Computed values

A surface Ir atom (bonded to 9 Ir, and to Hf of the adsorbate; level with the adsorbate-free surface's top heavy atom; one of 2 alike) beside intact adsorbed Hf(NMe2)4 on bare Ir(111) slab (adsorbed at an areal density of 0.98/nm²) was studied in r2SCAN+rVV10, where its shortest bond length Ir-Ir equals 2.67 Å, its longest bond length Ir-Ir equals 2.79 Å and its bond length Ir-Hf (to the adsorbate) equals 2.85 Å.